Calculated properties

Calculations on quadruple perovskite Cr$_4$LaMn$_3$O$_{12}$ with HSE yield a largest atomic moment of 3.34 μB, a magnetisation of 0.00 T and a lead of parallel spins over the best other order of -9 meV per magnetic atom.